1. Hf$_{2}$ZrS$_{4}$Se$_{2}$ (P3m1): HISS computed minimum direct energy gap 2.465 eV